Calculated properties

- Na2CdSiS3Te in Cm: HSE06 hybrid DFT lowest ω_opt(Γ) (< 0 if imaginary) 54.62 cm-1
- In2Al2PAs3 in P-4m2, -1% biaxial strain in the (110) plane: rev-vdW-DF2 lowest ω_opt(Γ) (< 0 if imaginary) 56.81 cm-1
- Mo3W3Pt2 intermetallic in R32: r2SCAN meta-GGA lowest ω_opt(Γ) (< 0 if imaginary) 86.34 cm-1
- MgLaAg2Ga2 intermetallic in P-3m1: PET-MAD-S 1.6 (machine-learned potential) lowest ω_opt(Γ) (< 0 if imaginary) 58.89 cm-1
- Ta3W2 intermetallic in I4/mmm: PET-OMat-S (machine-learned potential) lowest ω_opt(Γ) (< 0 if imaginary) 73.14 cm-1
- V6Mo intermetallic in R-3, +3% biaxial strain in the (0001) plane, other dimensions held: MACE-MPA-0 (machine-learned potential) lowest ω_opt(Γ) (< 0 if imaginary) 146.2 cm-1
- NbRu3Si2 (niobium ruthenium silicide) in P4/mmm: PET-OMat-S (machine-learned potential) lowest ω_opt(Γ) (< 0 if imaginary) 48.11 cm-1
- CaYZn2Ge2 in P-3m1, on the lattice of CaYCu2Ge2: DFT (PBEsol) lowest ω_opt(Γ) (< 0 if imaginary) 62.37 cm-1
- Sr4CdO5 (strontium cadmium oxide) in I4/mmm: r2SCAN meta-GGA lowest ω_opt(Γ) (< 0 if imaginary) -60.15 cm-1, average high-frequency dielectric constant 3.941, zero-frequency electronic refractive index (directional average) 1.985, double refraction (ne − no) -0.007
- PtAg3 intermetallic in Pm-3m, -1% uniaxial strain along [001]: HISS lowest ω_opt(Γ) (< 0 if imaginary) 111.0 cm-1
- Au2Cu2SnSb (gold copper tin antimonide) in I4mm: MACE-MPA-0 (machine-learned potential) lowest ω_opt(Γ) (< 0 if imaginary) 28.42 cm-1
- NiPtCu8 intermetallic in P4/m, +1.6% biaxial strain in the (001) plane: EAM (force field) lowest ω_opt(Γ) (< 0 if imaginary) 103.7 cm-1
- W2Mo2Si7Ge in I4mm, at 4.5 GPa: DFT (PBEsol) lowest ω_opt(Γ) (< 0 if imaginary) 156.0 cm-1
- RbScGeBr6 in P312: r2SCAN meta-GGA lowest ω_opt(Γ) (< 0 if imaginary) 20.59 cm-1, average high-frequency dielectric constant 3.477, zero-frequency electronic refractive index (directional average) 1.865, double refraction (ne − no) -0.280
- Ba2STe in P4/mmm: DFT (PBEsol) lowest ω_opt(Γ) (< 0 if imaginary) 41.65 cm-1
- germanium ditelluride (GeTe2) in Pbcn: DFT (PBEsol) lowest ω_opt(Γ) (< 0 if imaginary) 16.53 cm-1